{"formula": "copper zinc lead telluride Cu2ZnPbTe4", "sg": "Fmm2", "xc": "GGA-PBEsol", "V/N [A^3/atom]": 28.8}
{"formula": "ordered Hf0.5Zr0.5Se0.75S0.25Te", "sg": "Cm", "xc": "r2SCAN+D3(BJ)", "V/N [A^3/atom]": 27.6}
{"formula": "tungsten chromium boride WCrB", "sg": "Immm", "xc": "PET-OMat-S (machine-learned potential)", "V/N [A^3/atom]": 11.0}
{"formula": "Ge3NiPd2Si", "sg": "Cm", "xc": "GGA-PBEsol", "V/N [A^3/atom]": 15.8}
{"formula": "zinc tin phosphide ZnSnP2", "sg": "Fdd2", "xc": "r²SCAN", "V/N [A^3/atom]": 22.6}
{"formula": "niobium cobalt silicide NbCoSi", "sg": "R-3m", "xc": "GGA-PBEsol", "V/N [A^3/atom]": 14.9}
{"formula": "ordered Sr0.5Ca0.5S2", "sg": "P4/nbm", "xc": "SevenNet-l3i5 (machine-learned potential)", "V/N [A^3/atom]": 22.6}
{"formula": "Pt-Pd compound Pt3Pd7", "sg": "C2/m", "xc": "PET-OMat-S (machine-learned potential)", "V/N [A^3/atom]": 15.3}
{"formula": "Ge2Te3", "sg": "R-3m", "xc": "r²SCAN", "V/N [A^3/atom]": 28.3}
{"formula": "gadolinium palladium silicide GdPd2Si3", "sg": "P6/mmm", "xc": "GGA-PBEsol", "V/N [A^3/atom]": 16.1}
{"formula": "ordered Sr0.75Ca0.25Se", "sg": "Pm-3m", "xc": "GGA-PBEsol", "V/N [A^3/atom]": 28.8}
{"formula": "Pt2BiSbSe2", "sg": "Pm", "xc": "PET-MAD-S 1.6 (machine-learned potential)", "V/N [A^3/atom]": 23.4}
{"formula": "Pt-Pd-Ag-Au compound PtPd4Ag3Au", "sg": "Imm2", "xc": "GGA-PBEsol", "V/N [A^3/atom]": 15.4}
{"formula": "Ni-Al-Cu compound Ni6AlCu", "sg": "C2/m", "xc": "GGA-PBEsol", "remark": "doubtful: it relaxed to a cell whose proportions differ from the given one's by over 8%", "V/N [A^3/atom]": 10.8}
{"formula": "Ag-In-Au compound Ag12InAu3", "sg": "Im-3m", "xc": "PET-OMat-S (machine-learned potential)", "V/N [A^3/atom]": 18.1}
{"formula": "AgZn2Ga", "sg": "P4/mmm", "xc": "GGA-PBEsol", "V/N [A^3/atom]": 15.4}